Computed values

compound & space group & case & theory & remark & result \\
\hline
MoTeSe & P$\bar{3}$m1 & - & HSE06 & - & calculated least direct gap 1.62 eV \\
RbAuS3 & C2/c & - & r2SCAN+rVV10 & - & shear modulus 6 GPa; Young's modulus 17 GPa \\
Mg$_4$ZnSe$_5$ & R3m & Sb$_\text{Se}$ & r2SCAN+rVV10, against HSE06's band edges & - & defect's donor level, below the conduction-band bottom 2.10 eV; defect's acceptor level, above the valence-band top 1.75 eV; defect's deepest level, from the nearer band edge 1.30 eV \\
Ti$_7$TaC$_8$ & Fm$\bar{3}$m & dilute solid solution of sulfur & r²SCAN & - & heat of solution of S on C's site -1.46 eV; heat of solution of S on C's site at saturation 1.31 eV; change of volume by one atom of S on C's site 9.2 Å³ \\
La$_2$YNi & Pnma & - & r²SCAN & - & energy of formation -0.16 eV per atom \\
RuGa$_{15}$Bi$_8$P$_8$ & C2 & (011) facet & r2SCAN+rVV10 & - & surface energy 0.73 J/m² \\
Tl$_2$CrO$_4$ (dithallium chromate) & Pnma & - & r2SCAN+rVV10 & - & calculated band gap 2.34 eV \\
strontianite (strontium carbonate) & Pnma & (101) facet & band alignment in G0W0 (on r2SCAN's bands) & about 0.5 eV more on a face of like energy & ionisation energy by G0W0 at the most stable face 7.89 eV; electron affinity by G0W0 at the most stable face -0.31 eV \\